{"formula": "a-Fe0.79P0.21", "xc": "r2SCAN", "remark": "a learned potential made the glass", "mass density [g cm⁻³]": 7.109, "mean coordination number": 12.2, "average distance between bonded atoms [angstrom]": 2.566, "per-atom formation energy [eV atom⁻¹]": -0.113}
{"formula": "melt-quenched amorphous Ga0.15Ge0.13Te0.72", "xc": "r2SCAN with HSE06's shift", "remark": "a learned potential made the glass; this method failed a lab check: Tauc gap, between like materials", "computed Tauc bandgap Eg [eV]": 0.622}
{"formula": "amorphous As42Sb6Se52", "xc": "r2SCAN+rVV10", "remark": "a learned potential made the glass", "mass density [g cm⁻³]": 4.545, "Young's modulus [GPa]": 16.1, "mean coordination number": 2.49, "average distance between bonded atoms [angstrom]": 2.468, "per-atom formation energy [eV atom⁻¹]": -0.0328}
{"formula": "melt-quenched amorphous C-Si-H-B (30 at.% Si, 14 at.% H and 6 at.% B, balance C, ρ = 2.695 g/cm³)", "xc": "r2SCAN with HSE06's shift", "remark": "a learned potential made the glass; this method failed a lab check: refractive index", "n at 633 nm": 2.735}
{"formula": "amorphous Zr60Si27Sr13 oxide", "xc": "r2SCAN", "remark": "a learned potential made the glass", "dielectric constant κ (static)": 15.6}
{"formula": "a-Co0.75Nb0.1Si0.15", "xc": "r2SCAN", "remark": "a learned potential made the glass", "mass density [g cm⁻³]": 8.248, "mean coordination number": 12.4, "average distance between bonded atoms [angstrom]": 2.551, "per-atom formation energy [eV atom⁻¹]": -0.0550}
{"formula": "melt-quenched amorphous Si0.57B0.37Ge0.06O1.815", "xc": "r2SCAN+rVV10", "remark": "a learned potential made the glass", "mass density [g cm⁻³]": 2.141, "Young's modulus [GPa]": 41.1, "average coordination number of the cations": 3.63, "average distance between bonded atoms [angstrom]": 1.550, "per-atom formation energy [eV atom⁻¹]": -2.74}
{"formula": "melt-quenched amorphous Hf0.55Si0.45O2", "xc": "r2SCAN", "remark": "a learned potential made the glass", "dielectric constant κ (static)": 9.88}
{"formula": "amorphous In88Ga6Si6 oxide", "xc": "r2SCAN", "remark": "a learned potential made the glass", "dielectric constant κ (static)": 15.1}
{"formula": "melt-quenched amorphous Zn0.57Sn0.25Si0.18O1.43", "xc": "r2SCAN+rVV10", "remark": "a learned potential made the glass", "mass density [g cm⁻³]": 5.217, "Young's modulus [GPa]": 90.8, "average coordination number of the cations": 4.60, "average distance between bonded atoms [angstrom]": 1.957, "per-atom formation energy [eV atom⁻¹]": -1.92}
{"formula": "melt-quenched amorphous Zr0.42Ti0.3Hf0.28O2", "xc": "r2SCAN", "remark": "a learned potential made the glass", "dielectric constant κ (static)": 22.2}
{"formula": "melt-quenched amorphous In0.79Ga0.13Al0.08O1.5", "xc": "r2SCAN with HSE06's shift", "remark": "a learned potential made the glass", "n at 633 nm": 2.086}
{"formula": "melt-quenched amorphous Ge0.28As0.23Se0.49", "xc": "r2SCAN+rVV10", "remark": "a learned potential made the glass", "mass density [g cm⁻³]": 4.464, "Young's modulus [GPa]": 20.6, "mean coordination number": 2.78, "average distance between bonded atoms [angstrom]": 2.423, "per-atom formation energy [eV atom⁻¹]": -0.111}
{"formula": "melt-quenched amorphous Zr0.51Ba0.28Ti0.21O1.72", "xc": "r2SCAN+rVV10", "remark": "a learned potential made the glass", "mass density [g cm⁻³]": 5.065, "Young's modulus [GPa]": 90.3, "average coordination number of the cations": 6.43, "average distance between bonded atoms [angstrom]": 2.313, "per-atom formation energy [eV atom⁻¹]": -3.52}
{"formula": "melt-quenched amorphous Ta0.54Al0.32Si0.09Hf0.05O2.11", "xc": "r2SCAN", "remark": "a learned potential made the glass", "dielectric constant κ (static)": 12.6}
{"formula": "a-Fe0.62Nb0.12B0.26", "xc": "r2SCAN", "remark": "a learned potential made the glass", "mass density [g cm⁻³]": 7.421, "mean coordination number": 11.9, "average distance between bonded atoms [angstrom]": 2.493, "per-atom formation energy [eV atom⁻¹]": -0.0296}
{"formula": "melt-quenched amorphous Hf0.44Si0.35Al0.21O1.895", "xc": "r2SCAN+rVV10", "remark": "a learned potential made the glass", "mass density [g cm⁻³]": 5.614, "Young's modulus [GPa]": 113, "average coordination number of the cations": 5.09, "average distance between bonded atoms [angstrom]": 1.914, "per-atom formation energy [eV atom⁻¹]": -3.31}
{"formula": "melt-quenched amorphous Ga0.15Ge0.07Si0.06Te0.439Se0.281", "xc": "r2SCAN+D3", "remark": "a learned potential made the glass", "ΔE_form [eV atom⁻¹]": -0.201}
{"formula": "melt-quenched amorphous HfAlOxNy (Hf:Al = 71:29, O:N = 90:10)", "xc": "r2SCAN+rVV10", "remark": "a learned potential made the glass", "mass density [g cm⁻³]": 8.331, "Young's modulus [GPa]": 169, "average coordination number of the cations": 5.88, "average distance between bonded atoms [angstrom]": 2.050, "per-atom formation energy [eV atom⁻¹]": -3.38}
{"formula": "melt-quenched amorphous Sn0.52Si0.23In0.19Zr0.06O1.905", "xc": "r2SCAN+rVV10", "remark": "a learned potential made the glass", "mass density [g cm⁻³]": 5.535, "Young's modulus [GPa]": 104, "average coordination number of the cations": 5.40, "average distance between bonded atoms [angstrom]": 2.012, "per-atom formation energy [eV atom⁻¹]": -2.12}
{"formula": "melt-quenched amorphous SiAlBOxNy (Si:Al:B = 75:19:6, O:N = 92:8)", "xc": "r2SCAN", "remark": "a learned potential made the glass", "dielectric constant κ (static)": 4.84}
{"formula": "amorphous Nb56Ta34Si10 oxide", "xc": "r2SCAN+rVV10", "remark": "a learned potential made the glass", "mass density [g cm⁻³]": 5.139, "Young's modulus [GPa]": 76.3, "average coordination number of the cations": 5.39, "average distance between bonded atoms [angstrom]": 1.927, "per-atom formation energy [eV atom⁻¹]": -2.90}
{"formula": "melt-quenched amorphous Al0.55Si0.4B0.05O1.7", "xc": "r2SCAN", "remark": "a learned potential made the glass", "dielectric constant κ (static)": 6.17}
{"formula": "93.6ZrO2·6.4Sc2O3 glass", "xc": "r2SCAN with HSE06's shift", "remark": "a learned potential made the glass", "computed Tauc bandgap Eg [eV]": 5.13, "n at 633 nm": 2.169}
{"formula": "amorphous In45Zn39Ga10Ge6 oxide", "xc": "r2SCAN+rVV10", "remark": "a learned potential made the glass", "mass density [g cm⁻³]": 6.175, "Young's modulus [GPa]": 106, "average coordination number of the cations": 4.93, "average distance between bonded atoms [angstrom]": 2.061, "per-atom formation energy [eV atom⁻¹]": -1.73}
{"formula": "melt-quenched amorphous In0.47Zn0.27W0.16Ga0.1O1.605", "xc": "r2SCAN", "remark": "a learned potential made the glass", "dielectric constant κ (static)": 16.4}
{"formula": "melt-quenched amorphous Ge0.31As0.37S0.32", "xc": "r2SCAN with HSE06's shift", "remark": "a learned potential made the glass", "n at 1550 nm": 3.344}
{"formula": "melt-quenched amorphous AlHfOxNy (Al:Hf = 73:27, O:N = 83:17)", "xc": "r2SCAN", "remark": "a learned potential made the glass", "dielectric constant κ (static)": 11.9}
{"formula": "melt-quenched amorphous Hf0.82Mg0.1Ti0.08O1.9", "xc": "r2SCAN with HSE06's shift", "remark": "a learned potential made the glass", "computed Tauc bandgap Eg [eV]": 4.62, "n at 633 nm": 2.105}
{"formula": "melt-quenched amorphous Si0.52B0.28Ge0.1Mg0.1O1.76", "xc": "r2SCAN with HSE06's shift", "remark": "a learned potential made the glass", "computed Tauc bandgap Eg [eV]": 6.19, "n at 633 nm": 1.485}
{"formula": "melt-quenched amorphous Al0.53B0.28Na0.14Ti0.05O1.385", "xc": "r2SCAN with HSE06's shift", "remark": "a learned potential made the glass", "computed Tauc bandgap Eg [eV]": 4.36, "n at 633 nm": 1.607}
{"formula": "melt-quenched amorphous YSiAlOxNy (Y:Si:Al = 55:38:7, O:N = 60:40)", "xc": "r2SCAN", "remark": "a learned potential made the glass", "dielectric constant κ (static)": 15.2}